## HfZrO4 (1 0 0) surface (Cmmm), slab thickness = 13.8 Å
HSE06@PBE results
valence band maximum below the vacuum level: 8.56 eV

## SrCd2P2, (0001)-oriented film, ~15 Å thick, indexed on the ordered crystal's axes
DFT-PBE results
valence band maximum below the vacuum level: 4.19 eV

## Li3AlGa2S6 (C2), atomically thin sheet, thickness 1 layer
r²SCAN+D3(BJ)-ATM results
valence band maximum below the vacuum level: 7.30 eV

## InGaAlAs3 (10-10) surface (P63mc), slab thickness = 10.6 Å
PBEsol+D3(BJ) results
valence band maximum below the vacuum level: 4.88 eV

## InGa2Sb3 (1 0 0) surface (I-4m2), slab thickness = 8.9 Å
DFT-PBEsol results
valence band maximum below the vacuum level: 4.51 eV

## SiO2 (1 1 0) surface (I-4), slab thickness = 18.8 Å
DFT-PBEsol results
valence band maximum below the vacuum level: 8.13 eV
experiment: SiO2 (amorphous): ionisation energy 9.4 eV

## AlInO3 (11-20) surface (R3c), slab thickness = 7.8 Å
DFT-PBE results
valence band maximum below the vacuum level: 6.53 eV

## TiO2, (001)-oriented film, roughly 9 angstroms thick
DFT-r2SCAN results
valence band maximum below the vacuum level: 6.91 eV

## B1 ZnO (0 0 1) surface, slab thickness = 6.5 Å
DFT-PBE results
valence band maximum below the vacuum level: 5.16 eV
experiment: ZnO (P63mc): ionisation energy 7.47 eV

## Mg4I5Br3 (Cm), atomically thin sheet, 2-layer-thick film
PBE+D3 results
valence band maximum below the vacuum level: 6.43 eV

## SrS, (110)-oriented film, around 8 angstroms thick, outermost strontium swapped out for calcium
HSE06@PBE results
valence band maximum below the vacuum level: 5.35 eV

## zincblende SiGe (1 1 0) surface (F-43m), 13.8 Å film with H-terminated surfaces
HSE06@PBE results
valence band maximum below the vacuum level: 4.76 eV